* aqueous [Ag(CN)(H2O)2], distorted T-shaped, singlet, ligand bound by 1 C; ligand, in any protonation state: cyanide: B3LYP-D4/C-PCM with no outer waters O–H bond length for the most positively charged H 0.971 Å, zero-point energy (ZPE) 142.3 kJ mol⁻¹, coordination number of silver 3
* antipolar Pbca ZrO2 co-doped with 3.12% La and 3.12% Al on the cation sublattice and charge-compensated by 1.56% vacancies on the O sublattice, zero external stress, random alloy modelled by one Zr30LaAlO63 SQS: DFT (r2SCAN) (remark: not checked against measurements) energy relative to the polar orthorhombic Pca2_1 phase -12.9 meV per formula unit
* N on O's site in amorphous InGaZnO4, at an O site originally bonded to Ga at 1.84 Å, Zn at 1.96 Å, In at 2.19 Å: HSE06 (relaxed in HSE06) (remark: a learned potential made the glass; not checked against measurements, and a related check on crystals missed; one site in one model; includes a lasting rearrangement of the glass) effective correlation energy U 0.81 eV
* α-cristobalite SiO2(101) with 4.9 single silanols per nm², reaction O-Hf(MeCp)2(OMe)* + H2S → O-Hf(MeCp)2(SH)* + MeOH (co-reactant's ligand exchange; following O-H* + Hf(MeCp)2Me(OMe) → O-Hf(MeCp)2(OMe)* + CH4; the grafted Hf is bonded to one O of the surface), 1.63 nm² cell: ωB97M-V//r²SCAN+rVV10 (remark: not checked against measurements) adsorption energy before reaction, E(adsorbed) − E(separated) -0.45 eV, E_rxn (separated products vs. separated reactants) 0.23 eV, E(separated products, best site found) − E(separated reactants) 0.15 eV, product-complex energy relative to the separated reactants (products adsorbed, not yet desorbed) -0.33 eV, desorption energy E_des (gaseous product) 0.56 eV
* gas-phase reaction HfCpCl3 + SiF(OH)(OSiH3)2 → Hf(OSiF(OSiH3)2)Cl3 + CpH, second reactant: a molecular model of a silanol beside a fluoride; surface modeled: silica: transition-state theory with Eckart tunneling on PBE0-D3(BJ)//ωB97X-D3(BJ) (remark: not checked against measurements; another of the model's groups binds in the highest saddle, which may lie too low) log10 of the bimolecular rate constant in cm³/(molecule·s) at 100 °C (high-pressure limit) -25.2, log10 of the bimolecular rate constant in cm³/(molecule·s) at 200 °C (high-pressure limit) -23.8, log10 of the bimolecular rate constant in cm³/(molecule·s) at 300 °C (high-pressure limit) -22.8, log10 of the bimolecular rate constant in cm³/(molecule·s) at 400 °C (high-pressure limit) -22.0
* the gas-phase dissociative electron attachment e⁻ + HfMeCl → HfCl + CH3⁻: CCSD(T)//ωB97X-D3(BJ) (remark: not checked against measurements; spin-contaminated) thermochemical threshold E_th(0 K) 2.94 eV
* In on Mo's site in free-standing monolayer 2H-MoTe2: hybrid DFT (HSE06) (remark: the spin is unsure; such sites, shapes and spins missed their lab check) M_tot (spin only, q = +1) 4 μB, M_tot (spin only, q = 0) 3 μB
* W_In + H near the interface of amorphous HfO2 on amorphous In3GaZn2O8, z = 3.0 Å into amorphous In3GaZn2O8, with z = 0 at interface 1: hybrid DFT (HSE06) (remark: one site in one model) net spin moment, q = +2 0.00 μB
* InF3(01-12), reaction In(hfac)2* + F* → In vacancy + InF(hfac)2(g) at a top In atom (originally bonded to 6 F), 1.17 nm² cell: RPBE//r²SCAN+rVV10 (remark: not checked against measurements; a state may be metastable; crowded by its periodic images) energy to desorb the etch product 0.36 eV
* AlN, Cd-for-Al substitution, total spin moment of 1 μB in the 0 charge state and 0 μB in the -1 charge state: DD-r²SCAN (remark: from an extrapolated curve; such barriers missed their lab check, and real ones can be far lower) classical barrier to hole trapping by the defect in charge state -1, from configuration-coordinate curves 0.37 eV
* an isolated pair of neutral Pd and Cs atoms, lowest electronic state found, head-on collision, by centre-of-mass energy: scalar-relativistic Hartree-Fock (remark: not checked against measurements) minimum approach distance at an energy of 1000 eV 0.728 Å, minimum approach distance at an energy of 3000 eV 0.525 Å
* bare Cu(111) following iodine adsorption, 13.7 × 10¹⁴ cm⁻² I added, removal of one surface atom as CuI2(g), cell area 0.66 nm²: rev-vdW-DF2//r²SCAN+rVV10 (remark: not checked against measurements; a rebuilt layer, which a real surface needn't reach; an upper bound; r2SCAN+rVV10's magnetism here may be an artefact) ΔE_rem (minimum over sites found, any ligands supplied by the surface) 2.09 eV